Calculated properties

Task: estimate the r2SCAN, with a whole hole result for B2F2O3Sn (P31m, No. 157) (element: F, hole: whole).
Answer: first inflection of the F K edge with a whole hole 688.3 eV, first peak of the F K edge with a whole hole 688.9 eV, cross-section at the first peak of the F K edge with a whole hole 0.443 Mb and tallest peak of the F K edge with a whole hole 692.0 eV

Task: estimate the r2SCAN, with a whole hole result for RbSO2F (P21/m) (element: F, hole: whole).
Answer: first inflection of the F K edge with a whole hole 685.0 eV, first peak of the F K edge with a whole hole 685.4 eV, cross-section at the first peak of the F K edge with a whole hole 0.582 Mb and tallest peak of the F K edge with a whole hole 685.4 eV